| Crystal | Space group | Functional | Formation energy from the elements [eV atom⁻¹] |
|---|---|---|---|
| monoclinic Zr6C2ON3 | C2/m, No. 12 | DFT-r2SCAN | -1.82 |
| monoclinic LiZnF4 | P2_1/c, No. 14 | DFT-r2SCAN | -2.34 |
| monoclinic C6H5Cu2N5 | P2_1/c, No. 14 | r2SCAN+rVV10 | 0.06 |
| cubic LaPt4Si12 | Im-3, No. 204 | DFT-r2SCAN | -0.47 |
| RbNaRe2O8 | C2/m | DFT-r2SCAN | -1.98 |
| CuPd4Se8 | F-43m | DFT-r2SCAN | -0.30 |
| NiMnSe2 | P4/mmm | r2SCAN+rVV10 | -0.55 |
| trigonal SrCa(OH)2Cl2 | P3m1, No. 156 | DFT-r2SCAN | -2.34 |